Computed values

A defect pair of an interstitial hydrogen atom and silicon-site magnesium in alpha-quartz silica in P3$_{2}$21, #154 (charge 0, spin 1/2, about C1 symmetry, nucleus: Mg with 4 O at 1.80 to 1.99 Å, part of the defect, 1.89 Å from the atom with the most spin) was studied in hybrid DFT (HSE06) (remark: the isotropic part lacks core polarization), where its ²⁵Mg A-tensor eigenvalue closest to zero equals 4.57 MHz, its intermediate-magnitude principal value of the ²⁵Mg hyperfine tensor equals 4.69 MHz and its largest-magnitude principal value of the ²⁵Mg hyperfine tensor equals 5.06 MHz.

The reaction Ru(tmm)(CO)3 → C7H5O3Ru* + H* (by C-H scission; Ru(tmm)(CO)3 = tricarbonyl(trimethylenemethane)ruthenium) at a full inhibitor layer of (dimethylamino)trimethylsilane (bound by SiMe3(NMe2) → SiC5H14N* + ½ H2; 2.0 per nm²) on Co(0001) (clean surface) (1.47 nm² cell) was studied in r2SCAN+rVV10 (remark: the inhibitors move aside, over an unknown barrier), where its Bader net atomic charge of the reacting Co at the saddle point equals 0.07 e, its Bader net atomic charge of the reacting C at the saddle point equals -0.45 e and its Bader net atomic charge of the reacting H at the saddle point equals -0.12 e.

An O atom (bonded to 1 In and 2 Ga; 3.99 Å from the defect) at an O vacancy holding one H (charge -1; as H on metal; the missing O was bonded to 4 Ga; nearest metals Ga at 1.7 Å, Ga at 2.0 Å, Ga at 2.2 Å, Ga at 2.2 Å and Ga at 3.3 Å) in amorphous ternary oxide containing indium and gallium in a mole ratio of 1 to 2 was studied in DFT (r2SCAN) (remark: such values missed their lab check; a learned potential made the glass; it may ionize in a larger cell; metals trap two of the electrons, and in HSE06 such forms are almost never as stable as charge +1), where its ¹⁷O NMR quadrupolar coupling parameter C_Q equals 4.78 MHz and its EFG asymmetry parameter η equals 0.47.

oxygen-deficient antipolar Pbca Hf$_{0.5}$Zr$_{0.5}$O$_{2}$ with cation fractions of 6.25% Al and 3.12% Ce compensated by vacancies at 1.56% of the oxygen positions (stress-free, one quasi-random Zr15Hf14Al2CeO63 cell) was studied in DFT (r2SCAN) (remark: not checked against measurements), where its computed band-gap energy (counting any defect levels) equals 2.18 eV.